Simulation summary

SiTi [Pnma, orthorhombic], Pt solute, rich limits set by the pure elements or spontaneous vacancies, ignoring other compounds
functional: RPBE on r2SCAN geometries
remark: not checked against measurements
equilibrium activation energy of diffusion as an interstitial, from its most stable site (Ti-rich): 5.52 eV
equilibrium activation energy of diffusion as an interstitial, from its most stable site (Si-rich): 4.08 eV

B2Zr [P6/mmm, hexagonal], Na solute, rich limits set by the pure elements or spontaneous vacancies, ignoring other compounds
functional: r2SCAN
remark: not checked against measurements; may not be converged with the cell's size; this route is in doubt
equilibrium activation energy of diffusion as an interstitial, from its most stable site (Zr-rich): 8.16 eV
equilibrium activation energy of diffusion as an interstitial, from its most stable site (B-rich): 11.36 eV

NTa [P-6m2, hexagonal], Pd solute, rich limits set by the pure elements or spontaneous vacancies, ignoring other compounds
functional: PBEsol on r2SCAN geometries
remark: not checked against measurements
equilibrium activation energy of diffusion as an interstitial, from its most stable site (Ta-rich): 10.18 eV
equilibrium activation energy of diffusion as an interstitial, from its most stable site (N-rich): 12.85 eV

Ni2Si [Pnma, orthorhombic], Ru solute, rich limits set by the pure elements or spontaneous vacancies, ignoring other compounds
functional: r2SCAN
remark: not checked against measurements
equilibrium activation energy of diffusion as an interstitial, from its most stable site (Ni-rich): 4.99 eV
equilibrium activation energy of diffusion as an interstitial, from its most stable site (Si-rich): 5.78 eV

NW [Pm-3m, cubic], Sn solute, rich limits set by the pure elements or spontaneous vacancies, ignoring other compounds
functional: r2SCAN
remark: not checked against measurements; this route is in doubt
equilibrium activation energy of diffusion as an interstitial, from its most stable site (W-rich): 6.16 eV
equilibrium activation energy of diffusion as an interstitial, from its most stable site (N-rich): 7.11 eV